Simulation summary

Crystal & Symmetry & Method & Result \\
\hline
Ag3At2Cl & #44 & r2SCAN + spin-orbit coupling & valence spin splitting 280 meV; valence spin splitting coefficient α 0.92 eV Å; conduction spin splitting 17 meV; conduction spin splitting coefficient α 0.74 eV Å \\
Pb2PtO6 & Pnnm & r2SCAN + spin-orbit coupling & valence spin splitting 0.00 meV; valence spin splitting coefficient α 0.00 eV Å; conduction spin splitting 0.00 meV; conduction spin splitting coefficient α 0.00 eV Å \\
Cs2LiAgCl4 & #99 & r2SCAN + spin-orbit coupling & valence spin splitting 4 meV; valence spin splitting coefficient α 0.12 eV Å; conduction spin splitting 0.00 meV \\
KBaAuS2 & #13 & r2SCAN + spin-orbit coupling & valence spin splitting 0.00 meV; valence spin splitting coefficient α 0.00 eV Å; conduction spin splitting 0.00 meV; conduction spin splitting coefficient α 0.00 eV Å \\
SiP4H8 & #14 & r2SCAN + spin-orbit coupling & valence spin splitting 0.00 meV; valence spin splitting coefficient α 0.00 eV Å; conduction spin splitting 0.00 meV; conduction spin splitting coefficient α 0.00 eV Å \\
Sr3B2Se6 & #15 & r2SCAN + spin-orbit coupling & valence spin splitting 0.00 meV; valence spin splitting coefficient α 0.00 eV Å; conduction spin splitting 0.00 meV; conduction spin splitting coefficient α 0.00 eV Å \\
KOH & #36 & r2SCAN + spin-orbit coupling & valence spin splitting 0.00 meV; conduction spin splitting 0.00 meV \\
Hg2WO4 & #15 & r2SCAN + spin-orbit coupling & valence spin splitting 0.00 meV; valence spin splitting coefficient α 0.00 eV Å; conduction spin splitting 0.00 meV; conduction spin splitting coefficient α 0.00 eV Å \\
Na3LiZn2H8 & P-3m1 & r2SCAN + spin-orbit coupling & valence spin splitting 0.00 meV; valence spin splitting coefficient α 0.00 eV Å; conduction spin splitting 0.00 meV; conduction spin splitting coefficient α 0.00 eV Å \\
OsBe3 & #139 & r2SCAN + spin-orbit coupling & valence spin splitting 0.00 meV; valence spin splitting coefficient α 0.00 eV Å; conduction spin splitting 0.00 meV; conduction spin splitting coefficient α 0.00 eV Å \\
Na2LiSrBr5 & #36 & r2SCAN + spin-orbit coupling & valence spin splitting 0.00 meV; valence spin splitting coefficient α 0.07 eV Å; conduction spin splitting 0.00 meV \\
Fr2KScI6 & #225 & r2SCAN + spin-orbit coupling & valence spin splitting 0.00 meV; valence spin splitting coefficient α 0.00 eV Å; conduction spin splitting 0.00 meV; conduction spin splitting coefficient α 0.00 eV Å \\
HfZrSi2O8 & #119 & r2SCAN + spin-orbit coupling & valence spin splitting 0.00 meV; conduction spin splitting 0.00 meV \\
C5H5O3N & #2 & r2SCAN + spin-orbit coupling & valence spin splitting 0.00 meV; valence spin splitting coefficient α 0.00 eV Å; conduction spin splitting 0.00 meV; conduction spin splitting coefficient α 0.00 eV Å \\
NaLaNb4O12 & #139 & r2SCAN + spin-orbit coupling & valence spin splitting 0.00 meV; valence spin splitting coefficient α 0.00 eV Å; conduction spin splitting 0.00 meV; conduction spin splitting coefficient α 0.00 eV Å \\
K5AuPoO2 & #123 & r2SCAN + spin-orbit coupling & valence spin splitting 0.00 meV; valence spin splitting coefficient α 0.00 eV Å; conduction spin splitting 0.00 meV; conduction spin splitting coefficient α 0.00 eV Å \\